First-principles data

L12 NbRu3 was studied in RPBE, where its length of lattice vector a equals 3.913 Å.
Within harmonic transition-state theory on optB88-vdW//rev-vdW-DF2, the reaction AlH(CH3)I* → AlHI* + CH3* on Al-terminated Al3Ta(110) (remark: the same calculation in rev-vdW-DF2 missed its lab check on barriers; the saddle has no imaginary mode on a rigid slab) is found to have a base-10 logarithm of the forward reaction rate constant in s⁻¹ at 200 °C of 3.0, a base-10 logarithm of the forward reaction rate constant in s⁻¹ at 300 °C of 4.6, a base-10 logarithm of the forward reaction rate constant in s⁻¹ at 400 °C of 5.7, a 300 °C reverse rate constant per site at unit coverages, log10(k/s⁻¹) of 9.8 and a log10 of the reactive sticking coefficient at 300 °C of 0.0.
the reaction NbCp(CO)4(g) + 2 SiHCl3(g) + 17/6 H2(g) → NbSi2(s) + 5/3 CH3CCH(g) + 4 CO(g) + 6 HCl(g) was studied in r2SCAN+rVV10//rev-vdW-DF2 (remark: this method missed its lab check, putting depositions too far uphill), where its ΔE_elec of reaction equals 9.42 eV, its Δ_rG at 200 °C, p_i = 1 bar for every gas equals 4.94 eV, its Δ_rG at 300 °C, p_i = 1 bar for every gas equals 4.06 eV and its Δ_rG at 400 °C, p_i = 1 bar for every gas equals 3.18 eV.
a single Cr adatom on Ir(111) was studied in transition-state theory on r2SCAN+rVV10 (remark: this method missed its lab check on barriers), where its adatom hop rate per path along the easy diffusion direction at 25 °C equals 3.3e+09 s⁻¹, its adatom hop rate per path along the easy diffusion direction at 100 °C equals 1.2e+10 s⁻¹ and its adatom hop rate per path along the easy diffusion direction at 250 °C equals 5.6e+10 s⁻¹.
An O atom (neighbours Ga at 1.84 Å (which has 4 O), Ga at 1.99 Å (5 O), In at 2.19 Å (5 O); H at 1.93 Å; 1.93 Å from the defect) at interstitial H (charge 0; as H on metal; nearest metals Ga at 2.1 Å, Ga at 2.2 Å, Ga at 2.9 Å, Ga at 2.9 Å and In at 3.1 Å) in indium gallium oxide (amorphous, 1 In per 5 Ga) was studied in HSE06 on r2SCAN geometries (remark: a learned potential made the glass; the structure isn't a minimum in HSE06; this form is never the stable one in HSE06), where its integrated s spin density within the atom's PAW sphere equals 0.009 electrons and its p component of the local spin magnetization in the PAW sphere equals 0.166 electrons.
The band of the C-C stretch of CH bonded to two C (the higher in wavenumber of 2 such; one mode per cell) at the reacting site after the step O-H* + Hf(MeCp)2Me(OMe) → O-Hf(MeCp)2(OMe)* + CH4 on hydroxylated α-Al2O3(0001), with 15.3 bridging OH per nm² (1.4 nm² cell) was studied in rev-vdW-DF2 (remark: not checked against measurements; the product may have lower forms), where its out-of-plane IR intensity per cell equals 0.0 km/mol.
Within ωB97M-V//r2SCAN+rVV10, the reaction [C5H7O2]* + HfCp2Me2 → Me* + [C5H7O2]Hf(C5H5)2Me* (HfCp2Me2 = bis(cyclopentadienyl)dimethylhafnium) at a full inhibitor layer of acetylacetone (enol) (bound by Hacac + OH* → C5H7O2* + H2O; 3.3 per nm²), less one molecule per cell, on non-crystalline HfO2 with 6.7 surface OH groups per square nanometer (lateral cell area: 1.19 nm²) (remark: not checked against measurements; a product has no bond to the surface, and might desorb; one patch of a glass that a learned potential made) is found to have a reaction energy from the separated reactants to the adsorbed products of -0.04 eV.
An In atom (neighbours O at 2.09, 2.13, 2.30 and 2.34 Å; H at 1.74 Å; nearest metal Ga at 3.07 Å; 1.74 Å from the defect) at interstitial H (charge -1; as H on metal; nearest metals In at 1.7 Å, Ga at 2.9 Å, In at 3.0 Å, In at 3.4 Å and In at 3.4 Å) in non-crystalline In–Ga–Zn oxide with [In]:[Ga]:[Zn] = 3:1:2 was studied in HSE06 on r2SCAN geometries (remark: such values missed their lab check, which had only other elements; a learned potential made the glass; usually not the lowest form at this charge; the sign means little, as η is near 1), where its nuclear quadrupole interaction constant C_Q(¹¹⁵In) equals 438 MHz and its asymmetry parameter of the nuclear quadrupole interaction equals 0.91.
Within scalar-relativistic r2SCAN, an isolated pair of neutral N and Br atoms (lowest electronic state found, spin-unrestricted) is found to have a N↑ − N↓ at 0.125 Å separation of 2, a N↑ − N↓ at 0.15 Å separation of 2, a N↑ − N↓ at 0.2 Å separation of 0.00, a N↑ − N↓ at 0.25 Å separation of 0.00, a N↑ − N↓ at 0.35 Å separation of 2 and a N↑ − N↓ at 0.4 Å separation of 4.
a free-standing (011) slab of polar orthorhombic (Pca21) ZrO2 with 8 cation layers (polar axis c, in-plane lattice relaxed, with areas as cut, with 1 × (OH⁻ added on the positive face and H⁺ added on the negative face) per 38 Å² cell) was studied in HSE06 on r2SCAN+rVV10 geometries (remark: not checked against measurements; rough, as the bare film leaves this phase), where its H2O uptake energy of the bare film, normalised to the number of charge pairs placed on its faces (negative if favourable) equals 0.723 eV.
Within LAK on r2SCAN geometries, a Zn atom (bonded to 4 O and 1 H; to 4 O without the defect; 1.95 Å from the defect) at interstitial H (charge -1; as H on metal; nearest metals In at 1.8 Å, Zn at 2.0 Å, In at 2.8 Å, In at 2.9 Å and Ga at 2.9 Å) in non-crystalline In–Ga–Zn oxide with [In]:[Ga]:[Zn] = 2:1:1 (remark: such values missed their lab check; a learned potential made the glass; usually not the lowest form at this charge) is found to have a C_Q (e²qQ/h) of ⁶⁷Zn of -33.0 MHz.
MoO2Br2 adsorbed on a full inhibitor layer of bis(dimethylamino)dimethylsilane (bound by SiMe2(NMe2)2 → SiC4H12N* + C2H6N*; 1.1 per nm²), less one molecule per cell, on clean (100) surface of TiN (1.78 nm² supercell, gas pressure 10 Pa) was studied in transition-state theory on rev-vdW-DF2//r2SCAN+rVV10 (remark: not checked against measurements; its electronic state is in doubt; with estimated vibrations), where its log10(equilibrium coverage) of the molecularly adsorbed species at 400 °C, as a fraction of sites and with reactions neglected equals 0.0.
Within ωB97M-V//ωB97X-D3(BJ), the gas-phase ligand-exchange reaction MoO2Cl2 + SiH2I2 → MoO2ClI + SiH2ClI (remark: not checked against measurements) is found to have a Δ‡H at 298 K (singlet PES, referenced to separated reactants) of 92.8 kJ/mol.
Within B2GP-PLYP-D3(BJ)//ωB97X-D3(BJ), the gas-phase dissociative ionization e⁻ + GeMe(SiH3) → Ge(SiH3)⁺ + CH3 + 2 e⁻ (remark: not checked against measurements) is found to have a thermochemical threshold at 0 K of 10.09 eV.
Within r2SCAN, an In atom (bonded to 6 O; 3.20 Å from the defect) at interstitial H (charge -1; as H on metal; nearest metals Ga at 1.6 Å, Zn at 2.9 Å, Ga at 3.2 Å, In at 3.2 Å and Ga at 3.3 Å) in amorphous InGaZnO4 (a-InGaZnO4) (remark: such values missed their lab check, which had only other elements; a learned potential made the glass; usually not the lowest form at this charge) is found to have a nuclear quadrupole interaction constant C_Q(¹¹⁵In) of 407 MHz and an asymmetry parameter of the nuclear quadrupole interaction of 0.60.
The reaction Bi (adatom) + Ge (top layer) → Bi (top layer) + Ge (adatom) (an adatom's exchange into the top layer) on clean Si(001)-2×1, with its top layer of Ge (2.36 nm² cell) was studied in RPBE//r2SCAN+rVV10 (remark: not checked against measurements), where its E_rxn equals -0.30 eV.
Within rev-vdW-DF2, the surface reaction CH3I(ads) → CH3(ads) + I(ads) on the Mo/N-terminated (001) plane of β-Mo2N (remark: not checked against measurements) is found to have a reaction energy with each species adsorbed separately of -2.02 eV.
Within r2SCAN+rVV10, one H2O molecule in non-crystalline Ga2O3 (site of lowest insertion energy in one supercell, nearest atom of the unperturbed glass 2.3 Å from its center, tightest contact H–O 1.68 Å, thermal motion neglected) (remark: a learned potential made the glass; for the intact gas, which may also react with the glass) is found to have a harmonic wavenumber ν̃ of the highest-frequency guest mode in a rigid glass matrix of 3400 cm^-1, a 2nd highest harmonic vibrational wavenumber of the guest in the rigid glass of 3180 cm^-1, a 3rd highest guest harmonic frequency in the frozen-host approximation of 1660 cm^-1, a 4th highest harmonic normal-mode frequency of the gas species with the glass network fixed of 880 cm^-1, a 5th highest harmonic normal-mode frequency of the gas species with the glass network fixed of 720 cm^-1 and a 6th highest harmonic normal-mode frequency of the gas species with the glass network fixed of 620 cm^-1.
TaNI3* + HI* formation from Ta(HI)NI3* on the (10-11) plane of ε-TaN with a terminating N layer was studied in rev-vdW-DF2 (remark: this method puts whole depositions too far uphill), where its reaction energy with each species adsorbed separately equals -1.89 eV.
A Sn_C center in 4H-silicon carbide (4H, C h-site, charge state 0, defect density 1e20 cm-3, 300 K, BTE-RTA) was studied in r2SCAN + T-matrix and Boltzmann transport (remark: this method missed its lab check), where its frequency below which phonons carry 50% of the heat equals 2.6 THz and its phonon MFP at 50% thermal conductivity accumulation equals 810 nm.
Within r2SCAN+rVV10//rev-vdW-DF2, O adsorbed on the Ru(10-15) surface with 1.8 preadsorbed EtCp ligands per nm² (simulation cell of 1.69 nm² in the surface plane) (remark: the same calculation in rev-vdW-DF2 missed its lab check on clean surfaces) is found to have a formation energy referenced to gas-phase H2O and H2 of -1.03 eV.
an isolated neutral Sr–Xe atom pair (lowest-lying state found, rV(r)/(Z_1Z_2) in atomic units) was studied in scalar-relativistic r2SCAN (remark: not checked against measurements), where its screening function Φ(R = 2.4 Å) equals 0.000266, its screening function Φ(R = 2.6 Å) equals 0.000160, its screening function Φ(R = 2.8 Å) equals 9.82e-05, its screening function Φ(R = 3 Å) equals 6.28e-05, its screening function Φ(R = 3.25 Å) equals 3.82e-05 and its screening function Φ(R = 3.5 Å) equals 2.45e-05.
Within r2SCAN+rVV10, wurtzite ZnO with Sr on 4.17% of the cation sites (stress-free, one quasi-random Zn46Sr2O48 cell) (remark: this method missed its lab check) is found to have an electronic dielectric constant in the basal plane of 4.33 and a high-frequency relative permittivity ε_∞ along c of 4.38.
the gas-phase reaction Ti(OEt)4 + H2O → Ti(OH)(OEt)3 + EtOH was studied in CCSD(T)//PBE0-D3(BJ) (remark: not checked against measurements), where its reaction enthalpy at 298 K equals 13.9 kJ/mol.
The (V_In + H_i) complex in zinc-blende indium phosphide (lowest-energy configuration for each charge state) was studied in HSE06, where its shift of the defect formation energy on -1.5% hydrostatic volume change, q = -1, Fermi level pinned at the valence band maximum equals -61 meV, its shift of the defect formation energy on +1.5% hydrostatic volume change, q = -1, Fermi level pinned at the valence band maximum equals 38 meV, its formation energy shift for q = -1 at E_F = E_V under -2% in-plane biaxial strain on (001), energetically preferred orientation equals -208 meV, its formation energy shift for q = -1 at E_F = E_V under +2% in-plane biaxial strain on (001), energetically preferred orientation equals -132 meV, its strain-induced shift in formation energy for the lowest-energy defect orientation, uniaxial stress along [110], -1% strain, q = -1, E_F = E_VBM equals -84 meV and its strain-induced shift in formation energy for the lowest-energy defect orientation, uniaxial stress along [110], +1% strain, q = -1, E_F = E_VBM equals -40 meV.
wurtzite AlN doped with Hf (6.25% of cation sites), charge-compensated by cation vacancies (2.08% of cation sites) ((0001) thin film under +3% biaxial strain, one quasirandom Al44Hf3N48 supercell) was studied in PBEsol (remark: not checked against measurements), where its unit-cell dimension a equals 3.242 Å and its unit-cell edge c equals 4.875 Å.
gaseous TiFCl2 (name: dichlorofluorotitanium) was studied in r2SCAN-D4//ωB97X-D3(BJ) (remark: not checked against measurements), where its adiabatic ionization potential equals 8.80 eV, its VEA equals 1.25 eV, its electron affinity (adiabatic) equals 1.57 eV and its anion VDE equals 2.02 eV.
the second transition state in the aqueous cleavage of the Si-C bond of Si(CH2SiH3)2F-CH2SiH3 (a cluster model of SiC or SiCO) by OH⁻ (3 further explicit waters, etchant at 1 mol/L, associative path; at this point: Si-C breaks and H transfer) was studied in B3LYP-D4/C-PCM, where its d(Si–C) for the bond to the leaving group equals 2.711 Å and its magnitude of the unstable-mode frequency equals 283 cm^-1.
Within LDA, wurtzite AlN with Mg on 8.33% of the cation sites and Si on 8.33% of the cation sites ((0001) film at +1% biaxial strain, one quasi-random Al40Mg4Si4N48 cell) (remark: the same calculation in r2SCAN+rVV10 missed its lab check) is found to have an electronic dielectric constant in the basal plane of 4.51 and a high-frequency relative permittivity ε_∞ along c of 4.73.
Within r2SCAN+rVV10, the 180° domain wall on (10-10) in wurtzite GaN (the zigzag inversion boundary IDB*, at -2% biaxial strain across the polar axis) (remark: not checked against measurements) is found to have a domain-wall energy of 383.7 mJ/m², an activation energy per unit area for moving the entire domain wall one step of 660.1 mJ/m², a lattice depinning field of the domain wall moving as a whole, 0 K of 32 MV/cm and a polarization change across the domain wall of 285.3 μC/cm².
The initial uptake of Si2Cl6 after the inhibitor (dimethylamino)trimethylsilane (100 Pa; a layer with a one-molecule gap in each cell wherever it stays) on H-passivated Si(100)-2×1 surface (one H per dimer atom) relative to amorphous SiO2 with 4.1 OH groups per nm² (P_prec = 10 Pa) was studied in transition-state theory on r2SCAN+rVV10 (no better than guessing on published processes) (remark: this method missed its lab check on sticking probabilities; first steps on ideal surfaces, not a film's selectivity; one patch of a glass that a learned potential made; the limits are for a further step that takes 1 s or no time; the slab has a lower form; this approach missed its lab check on selectivity), where its log10 relative uptake rate (H-terminated Si vs. SiO2, 250 °C, lower limit) equals -6.4 and its log₁₀ of the H-terminated Si to SiO2 uptake-rate ratio at 250 °C (upper limit) equals -3.2.
Ga on Te's site in α-TeO2 [P41212] (with the pure elements as reservoirs) was studied in HSE06 (remark: a lower state may be missing; not checked against measurements), where its ΔE_f(q = -3) with the Fermi energy at the VBM equals 7.80 eV.